Computed values

| compound | space group | method | remark | highest Γ-point phonon frequency [cm-1] |
|---|---|---|---|---|
| Be | P63/mmc | MACE-MPA-0 (machine-learned potential) | without LO-TO splitting | 681 |
| ordered Ge0.75Si0.25 | P-4m2 | GGA-PBEsol | without LO-TO splitting | 392 |